DFT results

Formula & Space group & Theory & Result & experimental value \\
\hline
ScMoCl6 & P2/m & r²SCAN+rVV10 & volumetric mass density 3.04 g/cm^3; decomposition energy ΔEd (compound minus competing phases) 2 meV/atom; cohesive energy (E_coh) 4.15 eV/atom & - \\
GeSiH2F6 & R3m & rev-vdW-DF2 & volumetric mass density 2.29 g/cm^3; decomposition energy ΔEd (compound minus competing phases) 131 meV/atom & - \\
ZrBeSi & I41md & DFT-r2SCAN & volumetric mass density 4.87 g/cm^3; decomposition energy ΔEd (compound minus competing phases) -102 meV/atom; cohesive energy (E_coh) 5.50 eV/atom; DOS(EF) 0.07 per eV per atom & ZrBeSi (filled NiAs type, P63/mmc): density = 4.95 g/cm³ (X-ray diffraction) \\
Sn2GaKSe6 & P1 & r²SCAN+rVV10 & volumetric mass density 4.58 g/cm^3; decomposition energy ΔEd (compound minus competing phases) 23 meV/atom; cohesive energy (E_coh) 3.41 eV/atom & - \\
NiLuLa2O6 & P21/c & DFT-r2SCAN & volumetric mass density 7.78 g/cm^3; decomposition energy ΔEd (compound minus competing phases) 75 meV/atom; cohesive energy (E_coh) 6.45 eV/atom & - \\
Cd3AsI3 & Cmc21 & DFT-PBE & volumetric mass density 4.72 g/cm^3; decomposition energy ΔEd (compound minus competing phases) 5 meV/atom; cohesive energy (E_coh) 1.76 eV/atom & - \\
IrHf2Ge & Cmc21 & DFT-PBE & volumetric mass density 13.80 g/cm^3; decomposition energy ΔEd (compound minus competing phases) 6 meV/atom; cohesive energy (E_coh) 6.78 eV/atom; DOS(EF) 0.41 per eV per atom & - \\
SnMgLi2 & Fm-3m & DFT-r2SCAN & volumetric mass density 3.55 g/cm^3; cohesive energy (E_coh) 2.38 eV/atom; DOS(EF) 0.201 per eV per atom & - \\
ZnCu2Mn & P4/mmm & DFT-r2SCAN & volumetric mass density 7.97 g/cm^3; cohesive energy (E_coh) 3.19 eV/atom; DOS(EF) 0.25 per eV per atom & - \\
AgNa4F3 & P63/mmc & DFT-r2SCAN & volumetric mass density 3.67 g/cm^3; cohesive energy (E_coh) 3.39 eV/atom; DOS(EF) 0.083 per eV per atom & - \\
LuB3C3 & Pm-3n & DFT-r2SCAN & volumetric mass density 7.45 g/cm^3; decomposition energy ΔEd (compound minus competing phases) 344 meV/atom; cohesive energy (E_coh) 6.59 eV/atom & - \\
OsNiAs4 & P2/m & DFT-r2SCAN & volumetric mass density 9.09 g/cm^3; decomposition energy ΔEd (compound minus competing phases) 48 meV/atom; cohesive energy (E_coh) 4.28 eV/atom; DOS(EF) 0.42 per eV per atom & - \\